Task: estimate the DFT (r2SCAN) result for a Ga atom (bonded to 4 O; to 5 O without the defect; 2.51 Å from the defect) at an O vacancy (charge 0; the missing O was bonded to 3 In and 1 Ga; nearest metals In at 1.9 Å, In at 2.0 Å, In at 2.5 Å, Ga at 2.5 Å and Ga at 2.9 Å) in amorphous InGaZnO4 (remark: not checked against measurements; a learned potential made the glass; with the core hole its sign may differ).
Answer: Ga 1s BE shift (initial state only) vs. mean Ga BE of the defect-free film 0.03 eV and initial-state Ga 1s core-level binding energy shift relative to the same atom in the defect-free structure 0.12 eV

Q: What does DFT (r2SCAN) give for a Ga atom (bonded to 5 O; to 4 O without the defect; 2.90 Å from the defect) at an O vacancy (charge +2; the missing O was bonded to 3 Ga; nearest metals Ga at 1.9 Å, Ga at 2.0 Å, Ga at 2.1 Å, Ga at 2.7 Å and Ga at 2.9 Å) in Ga2O3 in the amorphous phase (remark: not checked against measurements; a learned potential made the glass; without the cell's charged background, about 0.2 eV higher per unit of positive charge; with the core hole its sign may differ)?
A: The Ga 1s BE shift (initial state only) vs. mean Ga BE of the defect-free film is -0.05 eV and the initial-state Ga 1s core-level binding energy shift relative to the same atom in the defect-free structure is -0.21 eV.

Q: What does DFT (r2SCAN) give for a Ga atom (bonded to 4 O; 3.93 Å from the defect) at interstitial H (charge -1; as H on metal; nearest metals In at 1.8 Å, Zn at 2.2 Å, Zn at 2.9 Å, Zn at 2.9 Å and Ga at 3.1 Å) in a-In–Ga–Zn–O with cation ratio In:Ga:Zn = 1:3:2 (remark: not checked against measurements; a learned potential made the glass; usually not the lowest form at this charge; includes a lasting rearrangement of the glass; without the cell's charged background, about 0.2 eV higher per unit of positive charge; with the core hole its sign may differ)?
A: The Ga 1s BE shift (initial state only) vs. mean Ga BE of the defect-free film is 0.30 eV and the initial-state Ga 1s core-level binding energy shift relative to the same atom in the defect-free structure is -0.03 eV.

Q: What does DFT (r2SCAN) give for a Ga atom (bonded to 5 O; 3.46 Å from the defect) at an O vacancy holding two H (charge 0; as two H on metals; the missing O was bonded to 2 Ga and 2 Zn; nearest metals Zn at 1.8 Å, Ga at 2.0 Å, Ga at 2.1 Å, Zn at 2.3 Å and Ga at 3.3 Å) in gallium zinc oxide (amorphous, 5 Ga per 1 Zn) (remark: not checked against measurements; a learned potential made the glass; with the core hole its sign may differ)?
A: The Ga 1s BE shift (initial state only) vs. mean Ga BE of the defect-free film is -0.52 eV and the initial-state Ga 1s core-level binding energy shift relative to the same atom in the defect-free structure is -0.12 eV.